First-principles data

## interstitial F at the Σ3 (111)[1-10] symmetric tilt grain boundary in diamond-cubic Si, charge state +1, one solute atom per 1.16 nm²
DD-PBE0 results
remark: not checked against measurements; no finite-size charge correction
energy change on moving the solute from an interstitial site in bulk Si to the most stable segregation site: -0.08 eV